Calculated properties

Compound	Space group	System	Theory	Remark	Ionization potential [eV]	expt.
Sc4Se3Te3	-	neutral Te-on-Se antisite defect (Te_Se) (6-fold site) in a sheet, 20-atom cell	DFT-PBE	-	5.43	-
AgInTe2	I-42d	(110) surface, 4.6 Å film	HSE06@PBE	-	5.90	-
Hf2ZrS6	C2/m	2D slab, 2 layers	DFT (LDA)	-	6.52	-
Ti2CO2	I-4m2	2D slab, 3 layers	PBE+D3(BJ)	-	6.71	-
InGaN2	Pmc21	(010) surface, 11.7 Å film	HSE06@PBE	-	5.86	-
In2AlP2As	P3m1	(11-20) surface, 8.2 Å film	HSEsol	-	5.73	-
tetragonal strontium hafnate(100) surface	I4/mcm	11.4 Å film	WC	-	6.07	-
wurtzite AlN	P63mc	(10-10) surface, 10.8 Å film	revTPSS	-	5.64	AlN (P63mc): ionisation energy = 9.5 eV (air-exposed epitaxial film, unchanged after sputter and anneal, synchrotron ARUPS)
Cs2GeCl6	Fm-3m	(111) surface, 11.4 Å film	DFT (LDA)	-	6.70	-
roquesite (copper indium sulfide)	-	(110) face, 3.9 Å film	WC	-	5.39	CuInS2 (I-42d): ionisation energy = 5.05 eV
vacancy-ordered double perovskite cesium hexachlorotitanate(111) surface	-	11.8 Å film	DFT-PBEsol	-	6.62	-
SrCaOsH6	F-43m	(110) surface, 10.4 Å film	HSE06@PBE	-	4.76	-
SnSiGe2(11-20) surface	R3m	4.2 Å film, hydrogen-capped	DFT-PBE	-	5.01	-
CdPO3	-	sheet	DFT-PBE	-	7.61	-
HfSiO4	F-43m	(110) surface, 5.9 Å film	hybrid DFT (HSE06)	-	8.90	-
SnSi3(100) surface	C2/m	9.9 Å film, hydrogen-capped	LAK	-	4.90	-
Bi3SbTe6	Cm	2D slab, 2 layers	r²SCAN+D4	doubtful	5.03	-
Sn2S3Se	-	sheet	rev-vdW-DF2	-	6.63	-
gallium(II) sulfide (GaS)	-	substitutional As on the S site (As_S) in a sheet, 1 in 18	DFT-PBEsol	-	5.84	-
2H-gallium arsenide(10-10) surface	-	10.5 Å film	DFT (LDA)	-	5.05	GaAs (F-43m): ionisation energy = 5.56 eV
double perovskite barium yttrium tantalate(110) surface	Fm-3m	6.0 Å film	DFT-PBE	-	5.00	-
TiSnS4	Imma	(110) surface, 7.6 Å film	DFT-PBE	-	6.20	-
Li2ClF(110) surface	P4/mmm	7.1 Å film	HSE06+D3(BJ)	-	8.50	-
GeSi3(010) surface	P21/m	5.8 Å film, hydrogen-capped	DFT-PBE	-	5.16	-